First-principles data

When SrCu₂ [I4₁/amd, No. 141] is calculated with r²SCAN, the real part of the relative permittivity at 633 nm is -4.8 and the imaginary permittivity ε″ at 633 nm is 15.

When Ag₂CoF₆ [P2₁/c, No. 14] is calculated with HSE06, the calculated minimum direct band gap is 0.83 eV.

We ran r²SCAN on inverse spinel Mg2SnO4 [Imma] and found that its Bader volume averaged over Mg sites is 5.0 Å^3, its Bader volume averaged over Sn sites is 9.8 Å^3 and its Bader volume averaged over O sites is 15.2 Å^3.

We ran r²SCAN on LaAg₄In₈ [I4/mmm, No. 139] and found that its cell volume per atom is 22.8 Å³/atom.

When C₂H₆Te₂ [C2/c, No. 15] is calculated with r²SCAN+rVV10, the formation energy from the elements is -0.06 eV per atom.

We ran HSE06 on (NH₄)₂CrCl₆ [Fm3̄m, No. 225] and found that its calculated minimum direct band gap is 1.25 eV.

We ran r²SCAN on CaRhSi [P21/c] and found that its principal component of the electric field gradient at the calcium site is 1.14 ×10²¹ V/m², its EFG asymmetry (Ca) is 0.97, its Ca quadrupolar coupling magnitude is 1.12 MHz, its highest Ca NQR frequency is 0.216 MHz, its principal component of the electric field gradient at the rhodium site is -6.20 ×10²¹ V/m² and its EFG asymmetry (Rh) is 0.66.

When Mg₂CdPuO₆ [R3, No. 146] is calculated with r²SCAN+U, the n(Cd 4d) per atom summed over filled states is 9.9, the DOS-weighted average of E − E_VBM over occupied Cd 4d states is -6.83 eV, the n(Pu 6d) per atom summed over filled states is 1.6, the DOS-weighted average of E − E_VBM over occupied Pu 6d states is -3.93 eV, the n(Pu 5f) per atom summed over filled states is 4.7 and the DOS-weighted average of E − E_VBM over occupied Pu 5f states is -2.02 eV.

When La₂PdAs [Cmcm, No. 63] is calculated with r²SCAN+rVV10, the density of states at the Fermi level is 0.67 per eV per atom.

We ran r²SCAN on CaIn₂F₆ [C2/c, No. 15] and found that its nearest-neighbour In–F distance is 2.11 Å and its nearest-neighbour Ca–F distance is 2.25 Å.

When Hf₂FeCo₃ [R3̄m, No. 166] is calculated with r²SCAN, the principal component of the electric field gradient at the cobalt site is -3.74 ×10²¹ V/m², the EFG asymmetry (Co) is 0.28, the Co quadrupolar coupling magnitude is 37.9 MHz and the highest Co NQR frequency is 8.07 MHz.

When Tl₂PrPmSe₄ [P2/m, No. 10] is calculated with r²SCAN+rVV10, the electron density-of-states effective mass is 1.3 mₑ, the 300 K effective density of conduction-band states NC is 3.8e+19 per cm³, the splitting between the lowest and second-lowest conduction bands is 0.05 eV, the hole effective mass mp* is 0.29 mₑ, the hole density-of-states effective mass is 0.29 mₑ and the NV (300 K) is 3.9e+18 per cm³.

We ran r²SCAN on Tl₂ThU₃O₁₂ [R3̄m, No. 166] and found that its formation energy from the elements is -2.97 eV per atom.

We ran r²SCAN+U+rVV10 on ordered CrBr₀.₅Cl₁.₅ [Pm, No. 6] and found that its energy above the hull (EAH) is 5 meV per atom and its theoretical density is 3.38 g cm⁻³.

When magnesium hexafluorostannate [P312, No. 149] is calculated with r²SCAN, the bulk/shear modulus ratio is 1.46, the longitudinal wave velocity is 4.88 km/s, the shear-wave speed cs is 2.92 km/s, the average sound speed v_avg is 3.23 km/s, the θD is 415 K and the minimal lattice thermal conductivity (k_min) is 1.1 W/mK.

When hafnium oxyphosphate [Cmce, No. 64] is calculated with r²SCAN, the elastic tensor component C11 is 297 GPa, the elastic tensor component C12 is 60.4 GPa, the elastic tensor component C13 is 74.6 GPa, the elastic tensor component C22 is 321 GPa, the elastic tensor component C23 is 164 GPa and the elastic tensor component C33 is 319 GPa.